Calculated properties

Formula  Symmetry  Functional  per-atom electron population of the occupied Cu(3d) states  Mean energy of the filled copper 3d states measured from the valence band edge [eV]  per-atom electron population of the occupied Sn(5s) states  Mean energy of the filled tin 5s states measured from the valence band edge [eV]  per-atom electron population of the occupied Sn(5p) states  per-atom electron population of the occupied S(3p) states
SnCuNaS3  P21/m  r2SCAN  9.7  -2.07  1.2  -8.72  1.9  4.8